First-principles data

tetragonal Ru$_{2}$Al$_{3}$ in I4/mmm, tetragonal, freestanding 0.92-nm-diameter nanowire oriented along the [100] direction, 15 atoms per unit cell, composition Al$_{9}$Ru$_{6}$, competing magnetic state with local moments up to 0.12 μ_B summing to 0.2 μ_B by r2SCAN (remark: not checked against measurements; another spin state competes) -> ballistic conductance per unit cross-sectional area along the wire at 300 K 0.763 ×10¹⁵ S/m²